harmonic transition-state theory on RPBE//rev-vdW-DF2 gives cyclo[CH(O)CHCHCHCH]_ad + O_ad → cyclo[CCHCH(O)CHCH]_ad + OH_ad on the (100) surface of Ir (remark: the barrier may be too low, as DFT didn't follow the whole path) a lg(k_f/s⁻¹) at 200 °C, site-normalised, unit coverages of 1.1, a lg(k_f/s⁻¹) at 300 °C, site-normalised, unit coverages of 3.1, a lg(k_f/s⁻¹) at 400 °C, site-normalised, unit coverages of 4.5 and a 300 °C reverse rate constant per site at unit coverages, log10(k/s⁻¹) of 5.5.
harmonic transition-state theory on rev-vdW-DF2 predicts that CH3CH2OH(ads) → CH3CHOH(ads) + H(ads) on Ru(0001) at a CH2CHCH2 precoverage of 2.9 nm⁻² (simulation cell of 1.02 nm² in the surface plane) (remark: this method missed its lab check on clean surfaces' barriers) has a log10 of the forward rate constant in s⁻¹ at 200 °C of 4.3, a log10 of the forward rate constant in s⁻¹ at 300 °C of 5.6, a log10 of the forward rate constant in s⁻¹ at 400 °C of 6.6 and a 300 °C reverse rate constant per site at unit coverages, log10(k/s⁻¹) of 3.8.
harmonic transition-state theory on rev-vdW-DF2 predicts that the reaction Rh(EtCp)(cod)* → Rh(cyclo[CH2CH2CHCHCH2CHCHCH])(EtCp)* + H* on Rh(211) precovered with 1.1 (EtCp) per nm² (1.78 nm² cell, cod: 1,5-cyclooctadiene) (remark: this method missed its lab check on clean surfaces' barriers; an adsorbate's ring lies on the surface, and has nearly left its metal; may be too fast, as any rise to the separated fragments isn't counted) has a log10 of the forward rate constant in s⁻¹ at 200 °C of 6.0, a log10 of the forward rate constant in s⁻¹ at 300 °C of 7.2 and a log10 of the forward rate constant in s⁻¹ at 400 °C of 8.0.
harmonic transition-state theory on RPBE//rev-vdW-DF2 gives the reaction MoCl5* → MoCl4* + Cl* on Mo(321) precovered with 7.2 Cl per nm² (1.11 nm² cell) (remark: the layer rearranges into a higher form than its reference, and a lower one may exist; the barrier may be too high, as the path starts above the reactants' lowest state; no saddle was found on the path; the reactant is unbound in this method, so this means little) a log10 of the forward rate constant in s⁻¹ at 200 °C of 8.6, a log10 of the forward rate constant in s⁻¹ at 300 °C of 9.4 and a log10 of the forward rate constant in s⁻¹ at 400 °C of 10.0.